Calculated properties

We ran r²SCAN on hexagonal Hf2Ni3Cu4Cd2Zn (P6_3mc) and found that its ρ_calc is 10.70 g/cm^3, its energy relative to the most stable decomposition products is 13 meV atom⁻¹, its E_coh per atom is 4.07 eV/atom and its DOS(EF) is 0.34 per eV per atom.
We ran r2SCAN+rVV10 on tetragonal TiTa2O7 (I-4m2) and found that its ρ_calc is 6.65 g/cm^3, its energy relative to the most stable decomposition products is 34 meV atom⁻¹ and its E_coh per atom is 7.33 eV/atom.
We ran r²SCAN on rhombohedral YGa4N5 (R3m) and found that its ρ_calc is 5.93 g/cm^3, its energy relative to the most stable decomposition products is 136 meV atom⁻¹ and its E_coh per atom is 4.72 eV/atom.
When LaGaHf2O6 (Pmc21) is calculated with r²SCAN, the ρ_calc is 8.06 g/cm^3, the energy relative to the most stable decomposition products is 143 meV atom⁻¹ and the E_coh per atom is 6.94 eV/atom.
When LaSe2F (Imma) is calculated with r2SCAN+rVV10, the ρ_calc is 5.20 g/cm^3 and the E_coh per atom is 4.93 eV/atom.
We ran r2SCAN+rVV10 on orthorhombic ordered PdSe0.5S0.5 (Ama2) and found that its ρ_calc is 7.27 g/cm^3, its energy relative to the most stable decomposition products is 3 meV atom⁻¹ and its E_coh per atom is 4.09 eV/atom.
We ran r2SCAN+U on MoF3 (Cmcm) and found that its ρ_calc is 3.68 g/cm^3 and its energy relative to the most stable decomposition products is 15 meV atom⁻¹. Measurements on MoF3 (VF3 type, rhombohedral, R-3c) find a density of 4.5 g/cm³ (powder, X-ray).
When triclinic Hf2WO7 (P1) is calculated with r2SCAN+rVV10, the ρ_calc is 9.14 g/cm^3.
When orthorhombic MgRu2Te5 (Pmn2_1) is calculated with r2SCAN+rVV10, the ρ_calc is 7.28 g/cm^3, the energy relative to the most stable decomposition products is 110 meV atom⁻¹ and the E_coh per atom is 3.92 eV/atom.
We ran GGA-PBEsol on tetragonal LaTh3Cr8Si8 (P4/mmm) and found that its ρ_calc is 7.24 g/cm^3, its energy relative to the most stable decomposition products is 97 meV atom⁻¹ and its DOS(EF) is 0.46 per eV per atom.
We ran r²SCAN on hexagonal Ti3Mn3GeSi2 (P-62m) and found that its ρ_calc is 5.49 g/cm^3, its energy relative to the most stable decomposition products is 26 meV atom⁻¹, its E_coh per atom is 4.73 eV/atom and its DOS(EF) is 0.41 per eV per atom.
We ran r2SCAN+rVV10 on rhombohedral SrLa3SbSe4 (R3) and found that its ρ_calc is 5.96 g/cm^3, its energy relative to the most stable decomposition products is 66 meV atom⁻¹ and its E_coh per atom is 5.26 eV/atom.